Calculated properties

C5H5ClIN in P21/m (-0.75% uniaxial strain along [001]) was studied in HSE06+D3, where its calculated minimum direct band gap equals 3.110 eV and its m_h* (harmonic average over directions) equals 3.231 m₀.
Within DFT-HSE06, LaHgSbS in R-3m (-3.6% equibiaxial strain in (0001)) is found to have a calculated minimum direct band gap of 0.426 eV.